Calculated properties

1. SnSi5C3Ge3 (Pmm2): GGA-PBEsol density of electronic states g(E) within roughly 0.4 eV on either side of the Fermi level 0.136 states/eV per atom
2. Ni2RhV (P4/mmm): PET-OMat-S (machine-learned potential) bulk modulus 214 GPa
3. β-gallium(II) selenide (P6_3/mmc), Se-site Co (Co_Se), substitution level 1/16: optPBE-vdW (remark: doubtful: it includes the strain energy of another functional's geometry) substitutional energy 3.81 eV
4. MgAgAs-type PtLuSb: r2SCAN meta-GGA (remark: doubtful: it includes the strain energy of another functional's geometry) E_form -1.32 eV per atom